Simulation summary

## tetragonal Pt₃PdCo₄ (P4mm), FM state
DFT (LDA) results
V/N: 12.5 Å³ per atom

## orthorhombic HfCoGe (Pnma), uniaxial [010] strain of +1%
BEEF-vdW results
average DOS within approximately ±0.4 eV of the Fermi level: 0.743 states/eV per atom
strain energy E_s: 0.803 meV per atom
uniaxial stress (tension positive): 1.594 GPa

## orthorhombic Au₇AgPdSn₃ (Imm2)
DFT-HSE06 results
remark: doubtful: it includes the strain energy of another functional's geometry
ΔH_f: -0.12 eV/atom

## cubic Cu₉Se₈ (Fm-3m)
SevenNet-l3i5 (machine-learned potential) results
lowest optical phonon frequency at Γ (imaginary shown as negative): 15.86 cm⁻¹

## triclinic ZnCuMo₂O₈ (P-1), at a pressure of 8 GPa
DFT-r2SCAN results
computed bandgap: 0.74 eV

## C2H8MnN2O4Te2 (P21/c), at 8 GPa
rVV10 results
V/N: 10.8 Å³ per atom

## GeSc2S4 (Cccm)
MS2 results
remark: doubtful: it includes the strain energy of another functional's geometry
ΔH_f: -1.44 eV/atom

## orthorhombic Ba₄BiI₅ (Immm), +1.12% shear, axes [010] and [001]
DFT-r2SCAN results
mean NN distance: 3.489 angstrom
shortest Bi nearest-neighbour distance: 3.489 angstrom
maximum distance from Bi to its first-shell neighbors: 3.595 angstrom

## cubic CsPbCl3 (Pm-3m)
DFT-PBEsol results
effective mass of electrons: 0.25 m_0

## Mn3Co13 (Cmm2)
DFT-PBEsol results
remark: doubtful
density: 9.525 g/cm^3
mean NN distance: 2.404 angstrom
a: 4.884 angstrom
b-axis length: 7.822 angstrom
c lattice constant: 8.497 angstrom
⟨d⟩ from the Mn site to its 12 NNs: 2.424 angstrom

## hexagonal ZrNbGaC (P-6m2), P-6m2-type order, 33% pairs of dissimilar atoms
DFT-HSE06 results
computed bandgap: 0.00 eV

## Ca2Ir2Al (Immm)
SCAN+rVV10 results
average DOS within approximately ±0.2 eV of the Fermi level: 0.440 states/eV per atom

## LuSbO4 (I41/amd)
HSE06+BSE results
remark: doubtful
binding energy of the first direct exciton: 0.636 eV
refractive index n at 589 nm with electron-hole interaction: 2.009

## tetragonal Ba₄SbTe₂Cl (I4/mmm)
PET-MAD-S 1.6+D3(BJ) (machine-learned potential) results
B_0: 29 GPa

## monoclinic NaLiMgZrSe₄ (P2/m), uniaxial [100] strain of -0.5%
DFT-HSE06 results
computed bandgap: 1.32 eV

## trigonal RbNaRhF₆ (P312)
DFT-r2SCAN results
C44: 15.61 GPa
largest atomic spin magnetic moment: 0.656 μ_B
Poisson's ratio ν_H in the Hill approximation: 0.368
aggregate compressional wave velocity V_P: 3.216 km s⁻¹
polycrystalline shear wave velocity: 1.470 km s⁻¹
θ_D from elastic constants: 187.6 K

## LaTiSbO6 (P312)
DFT-PBEsol results
computed bandgap: 2.89 eV

## CTe2 (Pbcn), +2.4% biaxial strain in the (001) plane
HSE06+D3 results
computed bandgap: 1.79 eV

## PbZrO3 (R-3c), +1.5% shear strain between [1-100] and [0001]
DFT-r2SCAN results
hole conductivity effective mass (directional harmonic mean): 0.766 m_0
optical transition energy (median): 6.590 eV
strain energy E_s: -0.121 meV per atom
shear stress: 0.450 GPa

## TiSiC2 (Pmc21), on the lattice of HfSiC2
DFT-r2SCAN results
mean NN distance: 1.967 angstrom
⟨d⟩ from the Ti site to its 4 NNs: 2.125 angstrom

## tetragonal Hf₄WC₂N₃ (I4mm)
OFR2 results
ΔH_f: -1.39 eV/atom

## orthorhombic InSbTe₃ (Cmc2₁)
rev-vdW-DF2 results
remark: doubtful: the gap is so narrow that the bands may be crossed or inverted
computed bandgap: 0.02 eV

## tetragonal CuRuTi₂ (P4/mmm)
DFT-PBEsol results
V/N: 14.0 Å³ per atom

## trigonal AuCu₃Sn₄ (P-3m1)
DFT-r2SCAN results
a: 4.197 angstrom
c lattice constant: 10.31 angstrom
density: 9.110 g/cm^3
mean NN distance: 2.620 angstrom
shortest Sn nearest-neighbour distance: 2.703 angstrom
maximum distance from Sn to its first-shell neighbors: 2.835 angstrom